DFT results

rigid-ion Morse (force field) predicts that a Mg₂ZnO₃(001) slab (Immm, #71) (t_film = 18.1 Å) has a surface energy of 1.99 J/m2.